DFT results

amorphous InGaZnO4 (cooled at 3 K/ps), O atom (bonded to 1 In, 1 Ga and 1 Zn; 2.60 Å from the defect) at an O vacancy holding one H (charge +1; as H on metal; the missing O was bonded to 1 In, 1 Ga and 1 Zn; nearest metals Zn at 1.8 Å, In at 2.0 Å, Ga at 2.5 Å, Ga at 3.3 Å and In at 3.7 Å) | r²SCAN (remark: such values missed their lab check; a learned potential made the glass) | ¹⁷O quadrupole coupling constant (C_Q): 3.51 MHz | asymmetry η_Q of the quadrupole coupling tensor: 0.69
atomic N adsorbed on fluorinated bixbyite Y2O3(111), with 9.3 F per nm², coverage 0.52 per nm² | RPBE-D3//r2SCAN+rVV10 (remark: not checked against measurements; one of several forms of this termination; a bond of the surface opens) | electronic adsorption energy ΔE_ads, exothermic negative: -1.61 eV | energy of adsorption from half an isolated N2 molecule: 3.45 eV
C (carbon) (space group Fd-3m), osmium substitutional (Os_{C}), charge +1, spin 1/2, about D2d symmetry, nucleus: C with 4 C at 1.52 to 1.56 Å, 2.58 Å from the atom with the most spin, mean of 4 alike | r2SCAN on HSE06 geometries (remark: another electronic state than HSE06's; in a test radical the isotropic part was over 25% off the all-electron value) | isotropic ¹³C hyperfine coupling constant: -0.83 MHz | dipolar ¹³C hyperfine coupling constant T (A∥ = a_iso + 2T): 0.88 MHz
intermediate in the aqueous cleavage of the Si-O bond of SiF3-OSi(OH)3 (a cluster model of SiO2) by acid hydrolysis with H3O⁺, no further explicit waters, etchant at 1 mol/L, associative path; at this point: adduct | ωB97M-V/SMD//B3LYP-D4 | Wiberg index of the scissile Si–O bond to the leaving group: 0.45 | intrinsic atomic orbital (IAO) charge on the Si center: 2.10 e | leaving O atom charge (IAO): -0.81 e
HfSiO4 (space group I41/amd), vanadium (V, which isn't a vacancy) on Hf's site, net spin 1 μB at charge 0 and 2 μB at charge -1 | HISS (remark: such values missed their lab check) | emission FWHM at 0 K for hole capture in charge state -1: 0.53 eV
amorphous indium-zinc oxide (1:1 In:Zn), O atom (bonded to 3 In at 2.08 to 2.16 Å), defect-free, quenched sample 7 | r²SCAN (remark: such values missed their lab check; a learned potential made the glass) | ¹⁷O quadrupole coupling constant (C_Q): 4.26 MHz | asymmetry η_Q of the quadrupole coupling tensor: 0.67
chlorine-passivated (2×1) reconstruction of the germanium (001) surface, outside the reaction site, reaction CH3* + H* → CH4(g) (recombinative desorption) at the two atoms of one dimer (Ge-CH3 and Ge-H), 2.56 nm² cell | HSE06-D3(BJ)//r2SCAN+rVV10 with a ωB97M-V cluster correction (remark: r2SCAN+rVV10 missed its lab check on barriers) | energy barrier measured from the start of the path: 2.70 eV | reverse activation barrier measured from the adsorbed final state: 1.73 eV
the reaction Ni(dmap)2(g) + 2/3 Si3H8(g) → NiSi2(s) + Hdmap(g) + CH3N(CH3)CH2C(CH3)O(g) + 8/3 H2(g), Hdmap: 1-dimethylamino-2-propanol, dmap: 1-dimethylamino-2-propoxide | ωB97M(2) with measured sublimation enthalpies and rev-vdW-DF2's formation energy of the solid (remark: the same calculation in ωB97M-V missed its lab check) | ΔH_r at 298 K: -0.77 eV
clean Si(100)-p(2×2) surface with asymmetric dimers, C atom (bonded to H and 2 C, and to Si of the surface; one of 2 alike) of intact adsorbed phenol, coverage 0.85 per nm² | HSE06 ΔSCF on r2SCAN+rVV10 geometries (remark: not checked against measurements) | core-level C 1s binding-energy shift (relative to C bonded to H and 2 C in gaseous phenol, a mean over 2 such atoms): -0.92 eV
TiB2 (titanium diboride) (space group P6/mmm), gold-for-boron substitution (Au_{B}) | RPBE on r2SCAN geometries (remark: not checked against measurements; may not be converged with the cell's size) | solution energy of Au relative to bulk Au and bulk B: 6.67 eV
clean (110) surface of molybdenum, band of the symmetric C-H stretch of CH3 bonded to three Mo (one mode per cell) at the reacting site after the step GaMe3 → GaMe2* + Me*, 1.1 nm² cell | r2SCAN+rVV10 (remark: such values missed their lab check in r2SCAN+rVV10; the product may have lower forms) | harmonic wavenumber: 2718 cm-1 | ν_anh (Morse estimate): 2576 cm-1 | ω_harm (D in place of H): 1961 cm-1
Mg monomer on bare GaAs(110) | GGA-PBEsol (remark: the same calculation in r2SCAN+rVV10 missed its lab check on metal adatoms) | E_ad, free-atom reference (negative for exothermic adsorption): -1.524 eV
the aqueous cleavage of the Si-N bond of SiF3-N(SiH3)2 (a cluster model of silicon nitride) by HF, 6 further explicit waters, etchant at 1 mol/L, associative path | ωB97M-V/SMD//B3LYP-D4 (remark: this method missed its lab check) | G_rel of the 1st intermediate (adduct, T = 25 °C, referenced to separated reactants): -15.3 kJ mol⁻¹ | Gibbs energy of the Si–O bond-forming transition state (TS2) at 25 °C measured from the reactants at infinite separation: 16.2 kJ mol⁻¹ | second-intermediate free energy referenced to the free reactants (adduct, 25 °C): 8.1 kJ mol⁻¹ | free energy of the third transition state (2 hydrogen transfers) relative to the isolated reactants at 25 °C: 11.8 kJ mol⁻¹ | Gibbs energy of the third reaction intermediate (adduct) minus the summed Gibbs energies of the individual reactants at 25 °C: -34.4 kJ mol⁻¹ | G_rel of the 4th TS (H transfer, 25 °C, zero at separated reactants): -26.5 kJ mol⁻¹
wurtzite aluminum nitride (space group P63mc), complex formed by a hafnium-for-aluminum substitution and a titanium-for-aluminum substitution (Hf_{Al}–Ti_{Al}), charge +1, spin 1/2, about Cs symmetry, nucleus: Ti with 4 N at 1.94 to 2.08 Å, part of the defect and with the most spin | PBEsol on HSE06 geometries (remark: transition-metal guests' couplings missed their lab check; much of the isotropic part may be the PAW potential's error; the orbital term is left out, and may be large) | isotropic part of the ⁴⁷Ti hyperfine tensor: 24.6 MHz
2nd TS of Hf-O scission in HfO2 wet etching (etchant HCl, water solvent, cluster model HfF3-OHf(OH)3), 3 further explicit waters, etchant at 1 mol/L, its parts already together, a path on which the metal first binds the new group; at this point: Hf-O breaks | B3LYP-D4/C-PCM | internuclear distance of the scissile Hf–O bond to the leaving group: 3.255 angstrom | magnitude of the imaginary wavenumber: 84 cm-1
amorphous indium-gallium oxide (2:1 In:Ga), O atom (bonded to 4 In; 3.18 Å from the defect) at an O vacancy with one H 2.6 Å away (charge -1; as H on metal; the missing O was bonded to 2 In and 1 Ga; the metals nearest to the vacant site are In at 1.4 Å, In at 1.9 Å, Ga at 2.2 Å, In at 3.4 Å and In at 3.4 Å) | LAK on r2SCAN geometries (remark: such values missed their lab check; a learned potential made the glass; metals trap two of the electrons, and in HSE06 such forms are almost never as stable as charge +1) | ¹⁷O quadrupole coupling constant (C_Q): 1.67 MHz